r2SCAN meta-GGA run on grain-boundary Ag in fcc Ir, S11 (113)[1-10] symmetric tilt boundary, lowest-energy site, one solute atom per 0.86 nm² finished: nearest Ir neighbor distance of the Ag solute = 2.77 angstrom, Bader charge of the silver solute = 0.21 e, site volume of the Ag solute from Voronoi tessellation = 15.7 Å^3